Simulation summary

We ran DFT-r2SCAN on Ba1 Cd1 In1 (C2/m, #12) and found that its phonon-limited resistivity at 300 K along the best direction in r2SCAN is 54.70 μΩ cm.